Calculated properties

## added Fe atom in a-Si₃N₄, q = -1, ensemble mean over amorphous models, lowest-energy site in each
r²SCAN results
remark: this method missed its lab check; a learned potential made the glass; the guest binds to a flaw of the glass in some cells
distance from Fe to its nearest atom: 2.01 Å

## Ge [Fd-3m], interstitial Fe at the 90° Shockley partial, Burgers vector 1/6⟨112⟩, line along ⟨110⟩, glide plane (111), core structure: glide set, with the double-period reconstruction, one defect per 16.1 Å of line
r²SCAN results
distance from Fe to its nearest atom (at the core, charge +1): 2.40 Å
Löwdin charge of Fe (at the core, charge +1): 0.82 e
Hirshfeld moment of Fe (at the core, charge +1): 2.67 μB
distance of its best site from the core's centre (charge +1): 1.6 Å
excess Voronoi volume of its best site in the clean core (charge +1): 4.2 %